With HSE06 on r2SCAN+rVV10 geometries, we obtain for rock salt ZnO (stress-free) (remark: not checked against measurements) a ΔE_v relative to wurtzite (anion alignment) of -0.05 eV and a CBM offset from the wurtzite phase with alignment at the anions of 0.23 eV.
With HSE06 on r2SCAN+rVV10 geometries, we obtain for Sc-alloyed layered hexagonal AlN (buckling fixed at zero) with an overall Sc cation fraction of 50% and layer-by-layer dopant filling of contiguous basal planes (fully relaxed Al24Sc24N48 supercell) (remark: not checked against measurements) a ΔE_v relative to wurtzite (anion alignment) of 0.93 eV and a CBM offset from the wurtzite phase with alignment at the anions of -0.41 eV.
Calculations on layered hexagonal (held flat) AlN with Sc on 33.3% of the cation sites, with the dopants filling whole columns along c (stress-free, Al32Sc16N48 cell) with HSE06 on r2SCAN+rVV10 geometries (remark: not checked against measurements) yield a ΔE_v relative to wurtzite (anion alignment) of 1.45 eV and a CBM offset from the wurtzite phase with alignment at the anions of -0.55 eV.
With HSE06 on r2SCAN+rVV10 geometries, we obtain for NaCl-type GaN with zinc substituting for 6.25% of the cations and charge-balancing vacancies at 2.08% of the nitrogen positions (relaxed lattice parameters and positions (zero stress), one Ga45Zn3N47 SQS, no configurational averaging) (remark: not checked against measurements) a ΔE_v relative to wurtzite (anion alignment) of 0.19 eV and a CBM offset from the wurtzite phase with alignment at the anions of -0.08 eV.
Calculations on sphalerite-type Al0.75Sc0.25N with Gd occupying 16.7% of the cation sublattice (relaxed lattice parameters and positions (zero stress), one Al28Sc12Gd8N48 SQS, no configurational averaging) with HSE06 on r2SCAN+rVV10 geometries (remark: not checked against measurements; 4f levels left out) yield a ΔE_v relative to wurtzite (anion alignment) of -0.10 eV and a CBM offset from the wurtzite phase with alignment at the anions of -0.49 eV.
Calculations on sphalerite-type GaN with Sc occupying 50% of the cation sublattice (relaxed lattice parameters and positions (zero stress), one Ga24Sc24N48 SQS, no configurational averaging) with HSE06 on r2SCAN+rVV10 geometries (remark: not checked against measurements) yield a ΔE_v relative to wurtzite (anion alignment) of -0.20 eV and a CBM offset from the wurtzite phase with alignment at the anions of 0.13 eV.
Calculations on rock salt GaN with Mg on 8.33% of the cation sites and O on 8.33% of the anion sites (stress-free, one quasi-random Ga44Mg4N44O4 cell) with HSE06 on r2SCAN+rVV10 geometries (remark: not checked against measurements) yield a ΔE_v relative to wurtzite (anion alignment) of 0.21 eV and a CBM offset from the wurtzite phase with alignment at the anions of -0.82 eV.
With HSE06 on r2SCAN+rVV10 geometries, we obtain for sphalerite-structure GaN:(Be,Sn) with 16.7 at.% Be and 16.7 at.% Sn relative to all cations (relaxed lattice parameters and positions (zero stress), one Ga32Be8Sn8N48 SQS, no configurational averaging) (remark: not checked against measurements) a ΔE_v relative to wurtzite (anion alignment) of -0.25 eV and a CBM offset from the wurtzite phase with alignment at the anions of -0.02 eV.
Calculations on sphalerite-structure GaN:(Li,Zr) with 2.08 at.% Li and 4.17 at.% Zr relative to all cations (relaxed lattice parameters and positions (zero stress), one Ga45Zr2LiN48 SQS, no configurational averaging) with HSE06 on r2SCAN+rVV10 geometries (remark: not checked against measurements) yield a ΔE_v relative to wurtzite (anion alignment) of -0.04 eV and a CBM offset from the wurtzite phase with alignment at the anions of -0.21 eV.
With HSE06 on r2SCAN+rVV10 geometries, we obtain for planar-constrained hexagonal h-Al0.75Sc0.25N with 2.08% of the cations replaced by Lu (relaxed lattice parameters and positions (zero stress), one Al35Sc12LuN48 SQS, no configurational averaging) (remark: not checked against measurements) a ΔE_v relative to wurtzite (anion alignment) of 1.34 eV and a CBM offset from the wurtzite phase with alignment at the anions of -0.44 eV.
With HSE06 on r2SCAN+rVV10 geometries, we obtain for zinc blende ZnO with In on 4.17% of the cation sites and compensating vacancies on 2.08% of the cation sites (stress-free, one quasi-random Zn45In2O48 cell) (remark: not checked against measurements) a ΔE_v relative to wurtzite (anion alignment) of -0.05 eV and a CBM offset from the wurtzite phase with alignment at the anions of -0.12 eV.
With HSE06 on r2SCAN+rVV10 geometries, we obtain for layered hexagonal ZnO co-doped with 4.17 cat% Li and 4.17 cat% Ga, held flat (relaxed lattice parameters and positions (zero stress), one Zn44Li2Ga2O48 SQS, no configurational averaging) (remark: not checked against measurements) a ΔE_v relative to wurtzite (anion alignment) of -0.04 eV and a CBM offset from the wurtzite phase with alignment at the anions of 0.04 eV.
Calculations on sphalerite-type ZnO with Mg occupying 75% of the cation sublattice (relaxed lattice parameters and positions (zero stress), one Mg36Zn12O48 SQS, no configurational averaging) with HSE06 on r2SCAN+rVV10 geometries (remark: not checked against measurements) yield a ΔE_v relative to wurtzite (anion alignment) of -0.08 eV and a CBM offset from the wurtzite phase with alignment at the anions of -0.15 eV.
With HSE06 on r2SCAN+rVV10 geometries, we obtain for sphalerite-type Ga0.75Sc0.25N with Al occupying 8.33% of the cation sublattice (relaxed lattice parameters and positions (zero stress), one Ga32Sc12Al4N48 SQS, no configurational averaging) (remark: not checked against measurements) a ΔE_v relative to wurtzite (anion alignment) of -0.16 eV and a CBM offset from the wurtzite phase with alignment at the anions of -0.20 eV.
With HSE06 on r2SCAN+rVV10 geometries, we obtain for NaCl-type GaN with Zr on 12.5% of cation sites, compensated by 4.17% cation-site vacancies (relaxed lattice parameters and positions (zero stress), one Ga40Zr6N48 SQS, no configurational averaging) (remark: not checked against measurements) a ΔE_v relative to wurtzite (anion alignment) of -0.24 eV and a CBM offset from the wurtzite phase with alignment at the anions of -0.19 eV.
With HSE06 on r2SCAN+rVV10 geometries, we obtain for zinc blende GaN with Sc on 50% of the cation sites (stress-free, one quasi-random Ga24Sc24N48 cell) (remark: not checked against measurements) a ΔE_v relative to wurtzite (anion alignment) of -0.29 eV and a CBM offset from the wurtzite phase with alignment at the anions of -0.23 eV.